Simulation summary

rev-vdW-DF2 run on H-terminated Si(001)-(2×1), band of the bend of SiH bonded to three Si (4 modes per cell) at the reacting site after the step H* + H* → H2(g) (with one atom from each of two neighbouring top atoms that aren't dimerised (SiH-H and SiH-H); each site atom also has an outer H), simulation cell of 2.4 nm² (remark: not checked against measurements; the product may have lower forms) finished: per-cell infrared absorption intensity for light polarized normal to the surface = 0.5 km/mol